- trigonal Co3Pd2Ni3 (space group P3m1, No. 156): LDA density of states within about 0.4 eV of the Fermi energy 1.215 states/eV per atom, spin polarization around the Fermi energy -66.34 %, maximum local spin moment 1.783 μB
- hexagonal CrRh2 (space group P-62m, No. 189), (10-10) surface plane, 18.4 Å thick film: r²SCAN (remark: doubtful) vacuum work function 4.79 eV
- rhombohedral IrRhNi2Al4 (space group R-3m, No. 166): PBEsol density of states within about 0.2 eV of the Fermi energy 0.564 states/eV per atom, isotropic shear modulus μ (Hill approximation) 37.78 GPa, VRH Young's modulus 106.5 GPa, C11 313.8 GPa, C12 157.0 GPa, C13 119.9 GPa
- cubic ScZrRu2 (space group Fm-3m, No. 225), neutral V_Ru, 32-site supercell, all Δμ = 0 relative to the elemental phases: PBEsol E_form 1.88 eV
- cubic HfSeTe (space group F-43m, No. 216), (001) surface plane, 10.9 Å thick film: HSE06 IP 5.57 eV
- pyrite-type GeN2 (space group Pa-3), B substituting for N, 1 in 16: r²SCAN unit-cell edge length a 4.727 angstrom, mean dopant–nearest-neighbour distance 1.410 angstrom, relative variation of the volume per atom 3.136 %
- orthorhombic ordered ZnSe0.5Te0.5 (space group Pmm2, No. 25): RS-DDH theoretical largest spacing between adjacent energy levels near the Fermi level 1.731 eV, theoretical occupied-unoccupied gap 1.731 eV; vs measured: ZnSe0.5Te0.5 (alloy, F-43m): band gap = 2.12 eV
- cubic AgInBi (space group F-43m, No. 216), (110) surface plane, 12.0 Å thick film: r2SCAN+SOC (remark: doubtful) density of states within about 0.2 eV of the Fermi energy 0.455 states/eV per atom
- MoSi2-type Au2Al, (100) surface plane, 11.7 Å thick film: LDA (remark: doubtful: it includes the strain energy of another functional's geometry) surface formation energy 1.50 J m-2
- tetragonal HfNi2Si2 (space group I4/mmm, No. 139), In_Si, 1 in every 10 substituted: HSE06 (remark: doubtful: it includes the strain energy of another functional's geometry) substitution energy 2.58 eV
- Cu3Au-type PtCu3, Ag_Pt, 1 in every 8 substituted: HSE06 (remark: doubtful: it includes the strain energy of another functional's geometry) substitution energy 0.74 eV
- tetragonal BaCuAs (space group I41md, No. 109), (110) surface plane, 6.2 Å thick film: HISS theoretical minimum direct energy gap 1.425 eV
- trigonal ZrIrAs (space group P31m, No. 157), Ge_As (next to 3 Ir and 6 Zr), 1 in every 9 substituted: HSE06 substitution energy 0.06 eV
- Cd2Hg2SeTe3 (space group P-4m2): vdW-DF2 isotropic shear modulus μ (Hill approximation) 10.03 GPa, VRH Young's modulus 27.02 GPa, C11 46.07 GPa, C12 17.18 GPa, C13 25.39 GPa
- trigonal NbW3Se7Te (space group P3m1, No. 156), P_Se (site 4 of 7), 1 in every 21 substituted: r2SCAN+SOC (remark: doubtful: it includes the strain energy of another functional's geometry) substitution energy 1.50 eV
- W3Mo2Ge2Si8 (space group C2/m): PBEsol formation energy per atom -0.41 eV atom⁻¹
- Na2PdO3 (space group C2/m), neutral Pd vacancy, 36-atom cell: PBEsol theoretical largest spacing between adjacent energy levels near the Fermi level 0.933 eV, theoretical occupied-unoccupied gap 0.000 eV
- monoclinic Sr2PdGe2 (space group C2/m, No. 12), neutral V_Sr (11-fold site), 30 atoms per supercell: HSEsol density of states within about 0.4 eV of the Fermi energy 0.423 states/eV per atom
- monoclinic Hf2TiCrC4 (space group C2/m, No. 12), (010) surface plane, 6.3 Å thick film: HSE06 (remark: doubtful: it includes the strain energy of another functional's geometry) surface formation energy 3.42 J m-2
- tetragonal Mg3Ge2 (space group P43212, No. 96), (100) surface plane, 8.0 Å thick film: HSE06 (remark: doubtful: it includes the strain energy of another functional's geometry) surface formation energy 0.62 J m-2
- CmCl3 (space group P63/m), (10-10) surface, 6.4 Å film: HSE12 theoretical Eg 5.93 eV
- monoclinic Sc3PdAg3O8 (space group C2/m, No. 12), Cd_Ag (site 2 of 2), 1 in every 6 substituted: AK13 total magnetization of the cell 1 μB, maximum local spin moment 0.285 μB
- In6Al7 (space group R-3m): mBEEF (remark: doubtful) density of states within about 0.4 eV of the Fermi energy 0.380 states/eV per atom
- trigonal ordered Cd0.5Hg0.5S0.5Se0.5 (space group P3m1, No. 156): PET-OMat-S (machine-learned potential) (remark: without LO-TO splitting) highest phonon wavenumber at q = 0 (without LO–TO splitting) 230 cm^-1
- InClBr2 (space group C2), sheet, 3 layers: HSE06+D3 IP 8.26 eV
- cubic VCrFeSi (space group F-43m, No. 216): PBEsol magnetic moment 0.23 Bohr magnetons per atom
- orthorhombic Zr2Ni2In (space group Cmmm, No. 65), (110) surface plane, 7.5 Å thick film: HSE06 theoretical Eg 0.00 eV
- rhombohedral ordered K2.5Li0.5Sb (space group R-3m, No. 166), (10-10) surface plane, 8.6 Å thick film: r²SCAN surface formation energy 0.37 J m-2
- tetragonal Ti3GaN (space group P4/mbm, No. 127), (101) surface plane, 13.5 Å thick film: HSE06 theoretical Eg 0.00 eV
- MgSc2MnO6 (space group R-3): PBEsol maximum local spin moment 2.505 μB
- NaBiZr2O6 (space group C2/m), neutral Na interstitial, 30-atom cell, from the pure elements: HSE06 E_form 0.16 eV
- Ga3AlPAs3 (space group P3m1): PET-OMAD-S (machine-learned potential) average volume per atom 22.1 A^3/atom